First-principles data

Formula; Space group; System; Functional; Result; experiment
orthorhombic VNi3P3; Pnma, #62; -; r2SCAN+rVV10; "volumetric mass density 6.31 g/cm^3; energy relative to competing phases 47 meV/atom; atomisation energy per atom 4.93 eV/atom; total DOS at the Fermi energy 0.30 per eV per atom"; -
Fe5SiB2; I4/mcm; (213) surface; DFT-PBEsol; E_surf 2.7 J/m2; -
ScAl2N3; P63mc; -; DFT-r2SCAN; "volumetric mass density 3.53 g/cm^3; energy relative to competing phases 162 meV/atom; atomisation energy per atom 5.91 eV/atom"; -
rhombohedral ScFe; R-3m, #166; -; DFT-r2SCAN; "site magnetic moment (max.) 2.54 μB; saturation magnetisation μ_0M_s 0.57 T; Fermi-level spin polarization magnitude 32 %; ferromagnetic stabilization energy relative to the lowest competing magnetic order 28 meV per magnetic atom"; -
trigonal Bi2O3; P-3m1, #164; -; DFT-r2SCAN; ΔE_f -1.2 eV/atom; Bi2O3 (P21/c): formation enthalpy = -1.19 eV/atom
hexagonal MnNi3; P6_3/mmc, #194; -; DFT-r2SCAN; ΔE_f -0.2 eV/atom; -
monoclinic Nb3V2Te4; C2/m, #12; -; DFT-PBEsol; compression modulus 94 GPa; -
tetragonal K5AgO2S; P4/mmm, #123; -; r2SCAN+rVV10; compression modulus 29 GPa; -
triclinic Bi2TeSe5; P-1, #2; -; DFT-r2SCAN; V/N 30 Å3/atom; -
rhombohedral Fe2Rh3Si; R-3m, #166; -; DFT-r2SCAN; V/N 13 Å3/atom; -
tetragonal Mn5Al2Si3; I4/mmm, #139; -; DFT-r2SCAN; ΔE_f -0.3 eV/atom; -
rhombohedral AcCoNi2(10-17) slab; R-3m, #166; -; DFT-PBEsol; E_surf 1.5 J/m2; -